First-principles data

[DD-PBE0 on HSE06 geometries] α-GaN, Fe_Ga-Sn_Ga, charge +1, spin 5/2, about Cs symmetry: total iron spin population = 4.06 electrons, total gallium spin population = 0.11 electrons, total nitrogen spin population = 0.81 electrons, total tin spin population = 0.01 electrons
[r2SCAN on HSE06 geometries] monoclinic Ga2O3, Fe_Ga-In_Ga, charge 0, spin 5/2, on the Ga site with 6 O at a mean 2.00 Å and the Ga site with 6 O at a mean 2.00 Å, about C1 symmetry: total iron spin population = 4.20 electrons, total gallium spin population = 0.04 electrons, total indium spin population = 0.00 electrons, total oxygen spin population = 0.76 electrons